Computed values

A Ga atom (bonded to 4 O; 2.14 Å from the defect) at an O vacancy (charge 0; the missing O was bonded to 1 In, 1 Ga and 1 Zn; nearest metals In at 1.7 Å, Zn at 2.0 Å, Ga at 2.1 Å, Zn at 2.8 Å and Ga at 3.1 Å) in a-InGaZnO4 obtained at a quenching rate of 3 K ps⁻¹ was studied in LAK on r2SCAN geometries (remark: such values missed their lab check; a learned potential made the glass; it may ionize in a larger cell), where its ⁷¹Ga quadrupolar coupling constant C_Q equals -16.4 MHz.